Q: What does PBE0-D3(BJ) give for the gas-phase reaction Sc(hfac)3 → Sc(hfac)2 + hfac (hfac: hexafluoroacetylacetonato)?
A: The initial-state Sc-O bond length for the ligand that is lost is 2.088 Å, the Σ(Wiberg-Mayer bond orders) to the leaving ligand is 0.83, the Σq_Bader over the atoms of the leaving ligand, reactant state is -0.74 e and the unrelaxed electronic dissociation energy is 573 kJ/mol.

Task: estimate the PBE0-D3(BJ) result for the gas-phase reaction ScCl2(OEt) → ScCl2 + OEt.
Answer: initial-state Sc-O bond length for the ligand that is lost 1.816 Å, Σ(Wiberg-Mayer bond orders) to the leaving ligand 1.07, relaxed force constant (1/compliance constant) of the scissile bond 414 N/m, Σq_Bader over the atoms of the leaving ligand, reactant state -0.61 e and unrelaxed electronic dissociation energy 491 kJ/mol

Q: What does PBE0-D3(BJ) give for the gas-phase reaction ScCl2(OH) → ScCl2 + OH?
A: The initial-state Sc-O bond length for the ligand that is lost is 1.825 Å, the Σ(Wiberg-Mayer bond orders) to the leaving ligand is 1.05, the relaxed force constant (1/compliance constant) of the scissile bond is 413 N/m, the Σq_Bader over the atoms of the leaving ligand, reactant state is -0.65 e and the unrelaxed electronic dissociation energy is 532 kJ/mol.